DFT results

| formula | case | method | remark | result |
|---|---|---|---|---|
| pre-reaction complex of the gas-phase protolysis RuF₅ + N₂H₄ → Ru(NH₂NH)F₄ + HF | on the quartet potential energy surface | ωB97X-D3(BJ) | spin-contaminated | Ru–F distance (bond broken in the reaction) 2.08 angstrom; Ru-F MBO (bond broken on reaction) 0.48; H–N distance (bond broken in the reaction) 1.08 angstrom; H-N MBO (bond broken on reaction) 0.79; separation of the ruthenium and nitrogen atoms between which the reaction forms a bond 3.65 angstrom; ruthenium-nitrogen bond order from Mayer analysis for the bond that the reaction forms 0.00 |
| gaseous RuF(CO)2⁺ | singlet, cation of: dicarbonylfluororuthenium | ωB97X-D3(BJ) | a ground state's spin is unsure | distance between Ru and F 1.838 angstrom; center–ligand internuclear distance R(Ru–C) 1.870 angstrom; carbon–ruthenium–carbon angle 89 deg; bond angle ∠(C–Ru–F) 98 deg |